Calculated properties

We ran r2SCAN+rVV10 on the band of the Ge-H stretch of GeH bonded to three Si (one mode per cell) at the reacting site before the step Br* + H* → HBr(g) (at neighbouring atoms of two dimers in one row (Ge-Br and Ge-H)) on otherwise H-terminated Si(001)-2×1 (2.4 nm² per periodic cell) and found that its harmonic wavenumber is 2089 cm-1, its anharmonic wavenumber (Morse estimate) is 2009 cm-1 and its harmonic wavenumber with D in place of H is 1487 cm-1.

We ran rev-vdW-DF2 on the band of the torsion of OH bonded to Hf (one mode per cell) at the reacting site before the step O-H* + O-Hf(OH)3* → (O)2Hf(OH)2* + H2O (earlier: HfCl4 binds at O-H and loses Cl as HCl, then H2O replaces the grafted group's Cl with OH, releasing HCl (three times)) on amorphous SiO2 with 4.1 OH per nm² (1.5 nm² cell) (remark: such values missed their lab check in r2SCAN+rVV10; one small patch, and a learned potential made the glass; less sure, as it couples to atoms that were held) and found that its harmonic wavenumber is 473 cm-1.

We ran DFT (PBEsol) on the band of the bend of NH bonded to three Ga (the lower in wavenumber of 2 such; one mode per cell) at the reacting site before the step N-H* + SiMe3(NMe2) → N-SiMe3* + HNMe2 on GaN(10-10) fully covered with Ga–NH2 and N–H groups (one adsorbate per top-layer Ga or N) (1.0 nm² per periodic cell) and found that its harmonic wavenumber is 977 cm-1.

We ran r2SCAN+rVV10 on the band of the bend of OH bonded to two Al and Ru (the lower in wavenumber of 2 such; one mode per cell) at the reacting site after the step Ru(chd)(CO)3 → Ru(chd)(CO)2* + CO (chd = 1,3-cyclohexadiene) on hydroxylated alpha-Al2O3 (0001) carrying 15.3 × 10¹⁴ bridging OH/cm² (1.4 nm² per periodic cell) (remark: such values missed their lab check in r2SCAN+rVV10; the product may have lower forms) and found that its harmonic wavenumber is 872 cm-1.

When carbon incorporated on the oxygen sublattice in o-HfO2 in Pca2_1 (charge +2, at a 4-fold site of O, C1 symmetry, local vibrational mode: the highest of 2, mainly a stretch of O-C) is calculated with RPBE at r2SCAN's lattice (remark: its lab check passed, but had no case like this), the harmonic wavenumber is 852 cm-1.

When the band of the antisymmetric C-H stretch of CH2 bonded to two C (2 modes per cell) at the reacting site after the step Ru(EtCp)2 → C14H17Ru* + H* (Ru(EtCp)2 dissociates at a C-H bond of an ethyl's CH3) on bare iridium (111) substrate (1.0 nm² per periodic cell) is calculated with r2SCAN+rVV10 (remark: such values missed their lab check in r2SCAN+rVV10; the product may have lower forms), the harmonic wavenumber (intensity-weighted mean) is 3007 cm-1, the anharmonic wavenumber (Morse estimate) is 2872 cm-1 and the harmonic wavenumber with D in place of H is 2227 cm-1.

We ran r2SCAN meta-GGA on the nitrogen-zinc pair (N_O–Zn_i) in zincite (ZnO) (charge +1, C1 symmetry, local vibrational mode: the highest of 3 found about its light atoms, mainly a stretch of Zn-N) (remark: its lab check passed, but had no case like this) and found that its harmonic wavenumber is 658 cm-1 and its harmonic wavenumber (¹⁵N in place of ¹⁴N at the defect's N) is 640 cm-1.

When the band of the antisymmetric C-H stretch of CH3 bonded to Al (2 modes per cell) at the reacting site after the step SiMe3* → SiMe2* + Me* (earlier: SiMe3(NMe2) dissociates at its bond to NMe2) on bare aluminum (111) substrate (1.1 nm² per periodic cell) is calculated with r2SCAN+rVV10 (remark: such values missed their lab check in r2SCAN+rVV10; the product may have lower forms), the harmonic wavenumber (intensity-weighted mean) is 3062 cm-1, the anharmonic wavenumber (Morse estimate) is 2931 cm-1 and the harmonic wavenumber with D in place of H is 2263 cm-1.